Simulation summary

At the PBEsol level, SnIn₄O₈ in C2/m (under uniaxial strain of -1.6% in the [001] direction) (remark: doubtful) shows a static k value of 11.3.
At the PBEsol level, AlPOTeSe₂ in P1 shows a static k value of 9.9.
At the PBEsol level, ordered Cd₀.₂₅Hg₀.₂₅Zn₀.₅S in I4̄2m (lattice fixed to that of MgHgZn₂S₄) (remark: doubtful) shows a static k value of 11.3.
At the PBEsol level, WSnBaO₆ in P312 (lattice fixed to that of BaPtWO₆) shows a static k value of 15.9.